Calculated properties

GaSbO<sub>4</sub> (space group Cmmm)
functional: DFT-r2SCAN
hole mass in the heaviest direction: 1.88 mₑ
holes' distance to the next band at their edge: 0.68 eV
least vertical distance from the electrons' band to the next, near its edge: 4.13 eV
holes' least distance to the next band, among the states near their edge: 0.60 eV

AsPTe2I2 (space group P3m1)
functional: DFT-r2SCAN
hole mass in the heaviest direction: 0.81 mₑ
holes' distance to the next band at their edge: 0.26 eV
electrons' least distance to the next band, among the states near their edge: 0.23 eV
holes' least distance to the next band, among the states near their edge: 0.08 eV
mean hole mass within the layers in r2SCAN: 0.47 mₑ

CuHgAlS<sub>3</sub> (space group Pmm2)
functional: a calculation of effective masses (r2SCAN on HSE06's structure, without spin-orbit coupling)
remark: or more
hole mass in the heaviest direction: 50 mₑ

Na<sub>2</sub>CuP (space group Cmcm)
functional: DFT-r2SCAN
hole mass in the heaviest direction: 1.49 mₑ
holes' distance to the next band at their edge: 0.28 eV
complexity factor of the holes: 1.3

Sr<sub>4</sub>Ga<sub>5</sub>Al<sub>3</sub>O<sub>16</sub> (space group P1)
functional: DFT-r2SCAN
hole mass in the heaviest direction: 39.97 mₑ
holes' distance to the next band at their edge: 0.12 eV
electrons' least distance to the next band, among the states near their edge: 2.03 eV
holes' least distance to the next band, among the states near their edge: 0.01 eV
distance from the electrons' edge to the other spin's: 0.00 eV
distance from the holes' edge to the other spin's: 0.00 eV

LiNb2O4H (space group R-3m)
functional: DFT-r2SCAN
hole mass in the heaviest direction: 1.65 mₑ
holes' distance to the next band at their edge: 0.94 eV
electrons' least distance to the next band, among the states near their edge: 0.00 eV
holes' least distance to the next band, among the states near their edge: 0.61 eV

CaCdSbBr (space group P-3m1)
functional: a calculation of effective masses (r2SCAN on HSE06+D3's structure, without spin-orbit coupling)
remark: or more
hole mass in the heaviest direction: 50 mₑ

In<sub>3</sub>P<sub>2</sub>SI (space group Pmn2<sub>1</sub>)
functional: r2SCAN+rVV10
remark: or more
hole mass in the heaviest direction: 50 mₑ

YAgSe2 (space group P-421m)
functional: DFT-r2SCAN
hole mass in the heaviest direction: 0.60 mₑ
holes' distance to the next band at their edge: 0.53 eV
electrons' least distance to the next band, among the states near their edge: 0.24 eV
holes' least distance to the next band, among the states near their edge: 0.39 eV

Mg<sub>2</sub>SnS<sub>4</sub> (space group I-4)
functional: DFT-r2SCAN
hole mass in the heaviest direction: 4.18 mₑ
holes' distance to the next band at their edge: 0.51 eV
least vertical distance from the electrons' band to the next, near its edge: 1.15 eV
holes' least distance to the next band, among the states near their edge: 0.00 eV
distance from the electrons' edge to the other spin's: 0.00 eV
distance from the holes' edge to the other spin's: 0.00 eV

InTeI (space group P21/c)
functional: r2SCAN+rVV10
hole mass in the heaviest direction: 2.65 mₑ
holes' distance to the next band at their edge: 0.09 eV
electrons' least distance to the next band, among the states near their edge: 0.09 eV
holes' least distance to the next band, among the states near their edge: 0.00 eV
hole mass in the lightest direction within the layers: 1.05 mₑ
ratio of the heaviest to the lightest hole mass within the layers: 1.4

PbFCl-type CaHBr
functional: r2SCAN+rVV10
hole mass in the heaviest direction: 2.73 mₑ
holes' distance to the next band at their edge: 0.19 eV
electrons' least distance to the next band, among the states near their edge: 0.60 eV
holes' least distance to the next band, among the states near their edge: 0.07 eV
mean mass of the heavier carrier: 1.05 mₑ
ratio of the heavier carrier's mean mass to the lighter one's: 1.40

Al<sub>2</sub>SnS<sub>4</sub> (space group I422)
functional: DFT-r2SCAN
hole mass in the heaviest direction: 1.42 mₑ
holes' distance to the next band at their edge: 0.34 eV
electrons' least distance to the next band, among the states near their edge: 0.68 eV
holes' least distance to the next band, among the states near their edge: 0.31 eV

ordered SnTe<sub>0.25</sub>Se<sub>0.75</sub> (space group Pm)
functional: DFT-r2SCAN
hole mass in the heaviest direction: 7.13 mₑ
holes' distance to the next band at their edge: 0.48 eV
electrons' least distance to the next band, among the states near their edge: 0.20 eV
holes' least distance to the next band, among the states near their edge: 0.35 eV
mean electron mass within the layers in r2SCAN: 0.38 mₑ

ZnWN<sub>2</sub> (space group R3m)
functional: r2SCAN+rVV10
hole mass in the heaviest direction: 0.56 mₑ
holes' distance to the next band at their edge: 3.00 eV
electrons' least distance to the next band, among the states near their edge: 2.01 eV
holes' least distance to the next band, among the states near their edge: 3.00 eV
limited density-of-states mass of the electrons: 1.80 mₑ

AgSbCl<sub>6</sub> (space group R-3)
functional: r2SCAN+rVV10
hole mass in the heaviest direction: 8.03 mₑ
holes' distance to the next band at their edge: 0.08 eV
electrons' least distance to the next band, among the states near their edge: 3.90 eV
holes' least distance to the next band, among the states near their edge: 0.00 eV
greatest mass of either carrier in any direction: 8.03 mₑ
greater of the two carriers' density-of-states masses: 14.34 mₑ